Computed values

Formula	Symmetry	Method	Result	experiment
gallium(I) bromide	C2/m	rVV10	mass density 3.862 g cm⁻³; mean nearest-neighbour distance 2.560 Å; a-axis lattice constant 9.034 Å; lattice parameter b 4.710 Å; lattice parameter c 6.637 Å; lattice angle β of the conventional cell 114.3 degrees	-
Ta3Mn	P4/mmm	r2SCAN meta-GGA	mass density 15.37 g cm⁻³; mean nearest-neighbour distance 2.758 Å; a-axis lattice constant 4.491 Å; lattice parameter c 3.201 Å; average of the 8 shortest interatomic distances from the Mn site 2.758 Å	-
CsHf2N3	P-3m1	r2SCAN meta-GGA	mass density 9.686 g cm⁻³; mean nearest-neighbour distance 2.332 Å; a-axis lattice constant 3.299 Å; lattice parameter c 9.675 Å; average of the 6 shortest interatomic distances from the Cs site 3.140 Å	-
KNaLiSb	R3m	r2SCAN meta-GGA	mass density 2.398 g cm⁻³; mean nearest-neighbour distance 3.075 Å; a-axis lattice constant 5.032 Å; lattice parameter c 18.07 Å; average of the 6 shortest interatomic distances from the Sb site 3.005 Å	-
NiAs-type aluminum arsenide	P63/mmc	r2SCAN meta-GGA	mass density 4.684 g cm⁻³; mean nearest-neighbour distance 2.625 Å; a-axis lattice constant 3.761 Å; lattice parameter c 5.897 Å; shortest Al nearest-neighbor distance 2.625 Å	AlAs (zincblende, F-43m): density = 3.717 g/cm³ (300 K)
MoTi5N6	P4/mmm	r2SCAN meta-GGA	mass density 6.053 g cm⁻³; mean nearest-neighbour distance 2.109 Å; a-axis lattice constant 3.006 Å; lattice parameter c 12.73 Å; average of the 6 shortest interatomic distances from the Mo site 2.141 Å	-
Ti6Nb2MoNi3	Cmmm	r2SCAN meta-GGA	mass density 6.845 g cm⁻³; mean nearest-neighbour distance 2.656 Å; a-axis lattice constant 4.407 Å; lattice parameter b 13.25 Å; lattice parameter c 6.192 Å; average distance d_avg from Nb to the 14 nearest atoms 2.899 Å	-
RbCsK3F5	Cm	r2SCAN meta-GGA	mass density 3.384 g cm⁻³; mean nearest-neighbour distance 2.675 Å; a-axis lattice constant 12.91 Å; lattice parameter b 3.910 Å; lattice parameter c 9.623 Å; lattice angle β of the conventional cell 119.5 degrees	-
barium stannate	Cmcm	r2SCAN meta-GGA	mass density 6.922 g cm⁻³; mean nearest-neighbour distance 2.225 Å; a-axis lattice constant 3.255 Å; lattice parameter b 11.33 Å; lattice parameter c 7.913 Å; average of the 8 shortest interatomic distances from the Ba site 2.743 Å	BaSnO3 (cubic, Pm-3m): density = 7.23 g/cm³ (calculated from lattice constant)
Ag3PdCu2Sn2	Amm2	DFT (PBEsol)	mass density 10.09 g cm⁻³; mean nearest-neighbour distance 2.752 Å; a-axis lattice constant 4.593 Å; lattice parameter b 5.737 Å; lattice parameter c 9.927 Å; average of the 12 shortest interatomic distances from the Pd site 2.853 Å	-
In4CN2O	I-42m	r2SCAN meta-GGA	mass density 6.660 g cm⁻³; mean nearest-neighbour distance 2.171 Å; a-axis lattice constant 5.007 Å; lattice parameter c 10.25 Å; average of the 4 shortest interatomic distances from the In site 2.186 Å	-
NiCuIn4	P4/mmm	r2SCAN meta-GGA	mass density 8.017 g cm⁻³; mean nearest-neighbour distance 2.682 Å; a-axis lattice constant 4.406 Å; lattice parameter c 6.203 Å; average of the 8 shortest interatomic distances from the Cu site 2.712 Å	-
BiSbSSe2	C2/m	r2SCAN+D3(BJ)	mass density 6.379 g cm⁻³; mean nearest-neighbour distance 2.748 Å; a-axis lattice constant 19.28 Å; lattice parameter b 4.046 Å; lattice parameter c 7.004 Å; lattice angle β of the conventional cell 97.04 degrees	-
ordered InSb0.75P0.25	P-43m	r2SCAN meta-GGA	mass density 5.441 g cm⁻³; mean nearest-neighbour distance 2.698 Å; a-axis lattice constant 6.391 Å; average distance d_avg from P to the 4 nearest atoms 2.625 Å; average distance d_avg from Sb to the 4 nearest atoms 2.818 Å	-
KBaBO3	C2/m	r2SCAN meta-GGA	mass density 4.219 g cm⁻³; mean nearest-neighbour distance 1.810 Å; a-axis lattice constant 9.839 Å; lattice parameter b 5.835 Å; lattice parameter c 6.600 Å; lattice angle β of the conventional cell 102.2 degrees	-
LuMoN3	Ama2	HSE06 hybrid DFT	mass density 7.418 g cm⁻³; mean nearest-neighbour distance 1.919 Å; a-axis lattice constant 3.677 Å; lattice parameter b 14.39 Å; lattice parameter c 5.297 Å; average of the 6 shortest interatomic distances from the Lu site 2.355 Å	-